Computed values

| formula | space group | system | functional | calculated band gap [eV] | experiment |
|---|---|---|---|---|---|
| BTe | Fmm2, No. 42 | +2.25% [010]/[100] shear strain | hybrid DFT (HSE06) | 2.0 | - |
| copper indium iodide CuInI$_4$ | C2/m, No. 12 | - | r2SCAN+D3(BJ) | 0.3 | - |
| Na$_2$AlBO$_4$ | I-4, No. 82 | - | DFT (LDA) | 4.8 | - |
| MnCo$_2$Ga$_3$ intermetallic | P4/mmm, No. 123 | - | WC | 0.0 | - |
| Ta$_2$W$_6$NbMo intermetallic | Amm2, No. 38 | - | hybrid DFT (HSE06) | 0.0 | - |
| Sb$_2$STe$_2$ | P2/m, No. 10 | +2% uniaxial deformation along [010] | HSE06+D3 | 0.4 | - |
| Pt$_5$Cd intermetallic | Cmmm, No. 65 | - | rVV10 | 0.0 | - |
| L12 Mn3Ge | Pm-3m | -0.8% biaxial strain in the (111) plane | WC | 0.0 | unstrained Mn3Ge (phase not stated): band gap = 0 eV (a metal, no gap) |